Computed values

- InAs in F-43m, in compression along [100], other stresses relaxed: RPBE true compressive stress at 24% compression 5.11 GPa, true compressive stress at 26% compression 5.06 GPa, true compressive stress at 28% compression 4.95 GPa
- NbN in Fm-3m, under uniaxial compression along [100], all other stress components relaxed: RPBE (remark: in r2SCAN the structure is unstable, or nearly so, even before it's strained) true compressive stress at 12% compression 131.3 GPa, true compressive stress at 14% compression 169.7 GPa, true compressive stress at 16% compression 212.2 GPa, true compressive stress at 18% compression 257.4 GPa, true compressive stress at 20% compression 313.4 GPa, true compressive stress at 22% compression 365.0 GPa